formula  symmetry  system  lab value  theory  remark  lattice thermal conductivity along the c axis at 300 K [W/(m K)]
defect chalcopyrite mercury gallium sulfide  No. 82  -  -  PBEsol  doubtful  3.236
tetragonal SnSi2  No. 119  -  -  PBEsol  doubtful  17.51
CdCl2  R-3m  -  -  PBE+D3(BJ)  doubtful  0.831
LiBC  P63/mmc  at 6 GPa  -  PBEsol  doubtful  26.78
tetragonal ordered Cd0.5Zn0.5S  No. 115  -  -  PBEsol  doubtful  13.29
hexagonal zinc telluride  No. 186  under 1.5 GPa  ZnTe (cubic, F-43m) at ambient pressure: thermal conductivity 0.18 W/(cm K) (300 K)  PBEsol  doubtful  17.13